crystal	functional	interface energy [J/m²]
Sb/GaP (100)	r2SCAN meta-GGA	0.756